Calculated properties

We ran PBE+D3(BJ) on Au2GaAl3 (space group Pmmm) and found that its volume is 19 Å³/atom.
We ran PBE+D3(BJ) on MoW3S6Se2 (space group Cm) (+1.6% [001] uniaxial strain) and found that its volume is 18 Å³/atom.